DFT-r2SCAN run on orthorhombic TaV₂Rh (space group Ama2, orthorhombic) finished: width of hyperbolic range = 0.00 eV, mean interband ε2 from 800 to 2500 nm = 66
DFT-r2SCAN run on orthorhombic Ba₆Au₅Ge (space group Cmmm, orthorhombic) finished: width of hyperbolic range = 0.00 eV, mean interband ε2 from 800 to 2500 nm = 27
DFT-r2SCAN run on orthorhombic LaYCoCu (space group Amm2, orthorhombic) finished: width of hyperbolic range = 0.00 eV, mean interband ε2 from 800 to 2500 nm = 38
DFT-r2SCAN run on tetragonal SrZn₂In₂ (space group I4/mmm, tetragonal) finished: width of hyperbolic range = 0.00 eV, mean interband ε2 from 800 to 2500 nm = 18
DFT-r2SCAN run on LaAg4ZnAl2 (space group R-3m) finished: width of hyperbolic range = 0.00 eV, mean interband ε2 from 800 to 2500 nm = 46
DFT-r2SCAN run on tetragonal HfNi₄Zn₈ (space group I4/mmm, tetragonal) finished: width of hyperbolic range = 0.00 eV, mean interband ε2 from 800 to 2500 nm = 44
DFT-r2SCAN run on CaYPtAu (space group Amm2) finished: width of hyperbolic range = 0.00 eV, mean interband ε2 from 800 to 2500 nm = 33
DFT-r2SCAN run on tetragonal Sr₂CaZn₃ (space group P4/mmm, tetragonal) finished: width of hyperbolic range = 0.00 eV, mean interband ε2 from 800 to 2500 nm = 23
DFT-r2SCAN run on SrPtAs (space group I41md) finished: width of hyperbolic range = 0.00 eV, mean interband ε2 from 800 to 2500 nm = 15
DFT-r2SCAN run on monoclinic Ca₂Mg₃Au₂In (space group Cm, monoclinic) finished: width of hyperbolic range = 0.00 eV, mean interband ε2 from 800 to 2500 nm = 37
DFT-r2SCAN run on orthorhombic CaCo₂RhSi₂ (space group Imma, orthorhombic) finished: width of hyperbolic range = 0.00 eV, mean interband ε2 from 800 to 2500 nm = 26
DFT-r2SCAN run on hexagonal Ca₃Al₅ (space group P6₃/mmc, hexagonal) finished: width of hyperbolic range = 0.00 eV, mean interband ε2 from 800 to 2500 nm = 38
DFT-r2SCAN run on tetragonal Mg₄Rh₅Ga (space group P4/mmm, tetragonal) finished: width of hyperbolic range = 0.00 eV, mean interband ε2 from 800 to 2500 nm = 19
DFT-r2SCAN run on tetragonal InGa₂ (space group I4/mmm, tetragonal) finished: width of hyperbolic range = 0.00 eV, mean interband ε2 from 800 to 2500 nm = 53
DFT-r2SCAN run on monoclinic Ni₂IrCu₂Zn₂ (space group C2/m, monoclinic) finished: width of hyperbolic range = 0.00 eV, mean interband ε2 from 800 to 2500 nm = 48
DFT-r2SCAN run on orthorhombic YZrCu₆ (space group Pmm2, orthorhombic) finished: width of hyperbolic range = 0.00 eV, mean interband ε2 from 800 to 2500 nm = 40